Simulation summary

crystal, symmetry, system, functional, remark, result
HfSnO4, Cmmm, at 300 K, DFT-r2SCAN, -, frequency below which heat is carried in 100 nm grains (50%) 119 cm-1; frequency below which heat is carried in 100 nm grains (90%) 275 cm-1
strontium orthogermanate, Pna2_1, -, DFT-r2SCAN, signs depend on the cell's orientation, second-harmonic coefficient (d31) 0.12 pm/V; second-harmonic coefficient (d32) -0.04 pm/V; second-harmonic coefficient (d33) -0.04 pm/V